First-principles data

Compound, Symmetry, Functional, Result
SnNbFe2, "Fm-3m, No. 225", r2SCAN meta-GGA, magnitude of ms(Fe) with SOC 2.14 Bohr magnetons
Pt2KRbO4, "Amm2, No. 38", r2SCAN meta-GGA, magnitude of ms(O) with SOC 0.17 Bohr magnetons
Al2AgIr2CoTi2, "P-4m2, No. 115", r2SCAN meta-GGA, magnitude of ms(Co) with SOC 1.63 Bohr magnetons
NiCo2Hf, "P4/mmm, No. 123", r2SCAN meta-GGA, magnitude of ms(Hf) with SOC 0.22 Bohr magnetons; magnitude of ms(Co) with SOC 1.28 Bohr magnetons; net spin moment with SOC 1.83 μB per formula unit
NpCeNa2Br8, "P-1, No. 2", r2SCAN+U, magnitude of ms(Ce) with SOC 1.00 Bohr magnetons; magnitude of ms(Np) with SOC 3.61 Bohr magnetons; net spin moment with SOC 4.87 μB per formula unit
NpUTl2S6, "P2_1/c, No. 14", r2SCAN+rVV10, magnitude of ms(U) with SOC 0.15 Bohr magnetons; magnitude of ms(Np) with SOC 2.70 Bohr magnetons; net spin moment with SOC 2.84 μB per formula unit
Pu2MnTl3Te6, "C2/m, No. 12", r2SCAN+rVV10, magnitude of ms(Mn) with SOC 4.40 Bohr magnetons; magnitude of ms(Pu) with SOC 4.64 Bohr magnetons; net spin moment with SOC 13.82 μB per formula unit
EuTaO4, C2/c, r2SCAN meta-GGA, magnitude of ms(Eu) with SOC 5.92 Bohr magnetons; net spin moment with SOC 5.97 μB per formula unit
UAgAc2S6, "R3, No. 146", r2SCAN+rVV10, magnitude of ms(U) with SOC 1.08 Bohr magnetons
OsCuAgCl6, "P-31c, No. 163", r2SCAN meta-GGA, magnitude of ms(Cu) with SOC 0.31 Bohr magnetons; magnitude of ms(Os) with SOC 0.78 Bohr magnetons
RbTl3U2Se6, C2/m, r2SCAN+rVV10, magnitude of ms(U) with SOC 1.82 Bohr magnetons
Sn2MnLa6S14, "P3, No. 143", r2SCAN meta-GGA, magnitude of ms(Mn) with SOC 4.34 Bohr magnetons; net spin moment with SOC 5.00 μB per formula unit